First-principles data

AlSe4Te in P2/m by r2SCAN+rVV10 → exfoliation energy per unit area 17.5 meV Å⁻², E_exf per atom 70 meV atom⁻¹, exfoliation energy from a more stable stacking 18.1 meV Å⁻², monolayer density of states at the Fermi level 0.29 per eV per atom, monolayer WF 5.91 eV
Zn3In2S6 in P3m1 by r2SCAN+rVV10 → exfoliation energy per unit area 58.9 meV Å⁻², E_exf per atom 69 meV atom⁻¹, exfoliation energy from a more stable stacking 62.0 meV Å⁻², monolayer density of states at the Fermi level 0.33 per eV per atom, ΔV_vac across the monolayer 3.91 eV